Simulation summary

crystal  space group  case  functional  remark  result
NaAgI6  P-1  -  LC-ωPBE  doubtful: it relaxed to a cell whose proportions differ from the given one's by over 8%  calculated Eg^dir 5.455 eV
K2H4CoTe2O10  P-1  -  LDA+U  doubtful  volume per atom 12.4 Å³ per atom
KGdTe2  R-3m  +1.5% uniaxial strain parallel to [1-100]  ωB97X  -  calculated band gap Eg 5.90 eV
TaVGe  Imma  -1.6% uniaxial strain parallel to [100]  r2SCAN  -  volume per atom 14.9 Å³ per atom
La12Pb3Al  P4/mmm  -  PBEsol  -  formation energy -0.37 eV/atom
YHfFe2CGe2  Cm  -  PET-OMat-S (machine-learned potential)  -  formation energy -0.54 eV/atom
CuRhNi2Al2  Amm2  -  HISS  -  calculated band gap Eg 0.00 eV
TaNb2Ni2Al7  Cm  -3% uniaxial strain parallel to [010]  BEEF-vdW  -  mean density of states in a window of roughly ±0.4 eV centred on EF 0.610 states/eV per atom; strain energy 11.82 meV/atom; longitudinal stress in uniaxial tension (+) or compression (−) -8.595 GPa
Y2NbCu6  P6/mmm  -  r2SCAN  -  calculated band gap Eg 0.00 eV
Ni2Sn3  P-3m1  -  MACE-MPA-0 (machine-learned potential)  -  bulk modulus B 81 GPa
Ti3VO8  Pm  -  PBEsol  -  cell length a 5.898 Å; b-axis length 3.711 Å; cell parameter along the c axis 8.944 Å; mass per unit volume 2.736 g/cc; mean distance to the closest neighbouring atom 1.810 Å; cell angle beta (conventional cell) 90.89 deg
Pd8CuAuIn6  I4/mmm  -  LDA  -  mean density of states in a window of roughly ±0.4 eV centred on EF 0.355 states/eV per atom